Fe<sub>3</sub>Co<sub>2</sub>Ni<sub>3</sub> in Immm
functional: DFT-r2SCAN
mean Bader basin volume (Fe): 10.6 Å³
mean Bader basin volume (Co): 11.1 Å³
mean Bader basin volume (Ni): 11.5 Å³

CsRb<sub>2</sub>K<sub>3</sub>F<sub>6</sub> in C2/m
functional: DFT-r2SCAN
electrons per atom (filled shells, F 2p): 5.8
band centre from the valence band top (filled shells, F 2p): -0.42 eV

Co<sub>2</sub>Ni<sub>3</sub>Ir in Cmmm
functional: DFT-r2SCAN
site moments (Co): 2.09 μB
site moments (Ir): 0.83 μB

Ru<sub>2</sub>CrAl in P4/mmm
functional: DFT-r2SCAN
energy of formation: -0.33 eV per atom

C6H9IO4 in P212121
functional: r2SCAN+rVV10
computed least direct gap with spin-orbit coupling: 3.63 eV

Ag<sub>13</sub>Au<sub>2</sub> in P-1
functional: DFT-r2SCAN
plasma frequency: 7.47 eV
rms Fermi velocity: 12.0 ×10⁵ m/s
resistivity times mean free path: 11.1 ×10⁻¹⁶ Ω m²
lowest plasma frequency: 7.07 eV
highest plasma frequency: 7.77 eV
resistivity times mean free path along best axis: 10.3 ×10⁻¹⁶ Ω m²

ZrPd7Ge2 in I4/mmm
functional: DFT-r2SCAN
energy of formation: -0.63 eV per atom

Sc<sub>2</sub>Co<sub>12</sub>P<sub>7</sub> in P-6
functional: DFT-r2SCAN
mean Bader charge (Sc): 1.63 e
mean Bader charge (Co): 0.11 e
mean Bader charge (P): -0.66 e

Ca<sub>2</sub>Cu<sub>5</sub>Al<sub>12</sub> in R-3m
functional: DFT-r2SCAN
resistivity times mean free path along worst axis: 23.9 ×10⁻¹⁶ Ω m²

Sr<sub>4</sub>PdTi<sub>3</sub>O<sub>12</sub> in P-1
functional: DFT-r2SCAN
hole mass (along c): 40 m_e
hole mass (across that direction): 2.5 m_e

rubidium manganese tribromide in P6<sub>3</sub>/mmc
functional: r2SCAN+U+rVV10 shifted to the HSE06 gap
onset of direct absorption at 1 per μm: 4.71 eV
computed onset above band gap: 0.08 eV
onset of direct absorption at 10 per μm: 4.94 eV
direct absorption at 589 nm: 0.00 per μm
efficiency of an ideal solar cell 0.5 μm thick by direct absorption: 0.0 %

Na<sub>2</sub>CeSnI<sub>8</sub> in P2/m
functional: r2SCAN+rVV10
field gradient Vzz (Na): 0.58 ×10²¹ V/m²
field gradient's asymmetry (Na): 0.08
quadrupole coupling size (Na): 1.46 MHz
highest NQR line (Na): 0.730 MHz
field gradient Vzz (Sn): -6.90 ×10²¹ V/m²
field gradient's asymmetry (Sn): 0.04

Cs<sub>2</sub>AgCo<sub>3</sub>F<sub>12</sub> in C2/m
functional: r2SCAN+U
volume: 15.9 Å³ per atom

ZnGaAlTe<sub>3</sub>Se in P1
functional: r2SCAN+rVV10
electrons per atom (filled shells, Zn 3d): 10
band centre from the valence band top (filled shells, Zn 3d): -6.83 eV
electrons per atom (filled shells, Ga 4s): 1.1
band centre from the valence band top (filled shells, Ga 4s): -6.99 eV
electrons per atom (filled shells, Ga 4p): 1.9
electrons per atom (filled shells, Al 3p): 1.8

silver hexathiohypodiphosphate in P2<sub>1</sub>2<sub>1</sub>2<sub>1</sub>
functional: DFT-r2SCAN
mean electron mass: 0.66 electron masses

La<sub>2</sub>Ir<sub>2</sub>In in C2/c
functional: DFT-r2SCAN
resistivity times mean free path along worst axis: 34.4 ×10⁻¹⁶ Ω m²